Computed values

MoP [P-6m2], Li migration by the interstitial mechanism; r2SCAN meta-GGA; q_Bader(Li) at the transition state: 0.78 e; magnetic moment of Li at the transition state: 0 μB; relaxation volume ΔV_rel at the transition state: 9.3 Å³; minimum Li-Mo distance at the transition state: 2.14 Å; minimum Li-P distance at the transition state: 2.43 Å